## Ag2TaV2Se6 (C2/m, #12)
r2SCAN results
band centre from the valence band top (filled shells, Se 4p): -3.39 eV